HSE06-D3(BJ) on r2SCAN+rVV10 geometries run on single He atom on a pristine freestanding 1H-MoSe2 monolayer, in its well within the opening finished: size of the largest atomic moment that opposes the main one (in its PAW sphere) = 0.88 μB, size of the largest atomic moment (in its PAW sphere) = 0.88 μB, calculated gap between the filled and empty levels at Γ (in a periodic sheet of 81 atoms) = 1.56 eV